{"formula": "Al3InSe4", "sg": "Cm", "xc": "rev-vdW-DF2", "formation energy [eV/atom]": -0.67}
{"formula": "AsIn6P4Sb", "sg": "C222, orthorhombic", "xc": "SevenNet-0 (machine-learned potential)", "formation energy [eV/atom]": -0.18}
{"formula": "Mg2NiO4Zn", "sg": "Cmmm, orthorhombic", "xc": "HSE", "remark": "not the ground state", "formation energy [eV/atom]": -2.13}
{"formula": "Pd2ScSn", "sg": "P63/mmc, hexagonal", "xc": "MS0", "remark": "doubtful: it includes the strain energy of another functional's geometry", "formation energy [eV/atom]": -0.96}
{"formula": "AgAu3", "sg": "P63/mmc, hexagonal", "xc": "SevenNet-l3i5 (machine-learned potential)", "formation energy [eV/atom]": -0.03}
{"formula": "BaGdO3", "sg": "R-3c, rhombohedral", "xc": "HSE", "remark": "doubtful: it includes the strain energy of another functional's geometry", "formation energy [eV/atom]": -2.62}
{"formula": "AgCuIn2Se8Sn2", "sg": "Imm2, orthorhombic", "xc": "HSE", "formation energy [eV/atom]": -0.47}
{"formula": "ordered MgSe0.125Te0.875", "sg": "Pmm2, orthorhombic", "xc": "optPBE-vdW", "formation energy [eV/atom]": -0.98}